DFT (PBE) run on KScMg2F8 (Cm) finished: average Mg-site bond length (5 nearest neighbors) = 1.982 Å
DFT (PBEsol) run on Mg2LaTaO6 (C2/m) finished: average Mg-site bond length (5 nearest neighbors) = 2.028 Å
DFT (PBEsol) run on Mg2Sn3O8 (C2/m) finished: average Mg-site bond length (5 nearest neighbors) = 2.113 Å